DFT results

HgMg2Te3 (space group Fdd2, no. 43); DFT-r2SCAN; formation enthalpy -0.76 eV per atom
Lu4Sb3Se (space group Cmmm, no. 65); DFT-r2SCAN; formation enthalpy -1.36 eV per atom
ordered Rb0.5K0.5FeSiO4 (space group P21, no. 4); r2SCAN+U+rVV10; formation enthalpy -2.41 eV per atom
TiAgS2 (space group P63/mmc, no. 194); DFT-PBEsol; formation enthalpy -0.96 eV per atom
W3Lu2O12 (space group R3, no. 146); DFT-r2SCAN; formation enthalpy -2.76 eV per atom
Cu3AlS4 (space group I-42m); DFT-r2SCAN; formation enthalpy -0.63 eV per atom
Sb3O3(BO3) (space group P21); r2SCAN+rVV10; formation enthalpy -1.67 eV per atom
vacancy-ordered double perovskite SnCs2I6; r2SCAN+rVV10; formation enthalpy -1.08 eV per atom
Cu2TiH3 (space group P4/nmm, no. 129); DFT-r2SCAN; formation enthalpy -0.18 eV per atom
YB (space group R-3m, no. 166); r2SCAN+rVV10; formation enthalpy -0.43 eV per atom
NiNa5O4 (space group Pbca, no. 61); DFT-r2SCAN; formation enthalpy -1.33 eV per atom
HgCd3Ga4As4S4 (space group Pm); r2SCAN+rVV10; formation enthalpy -0.54 eV per atom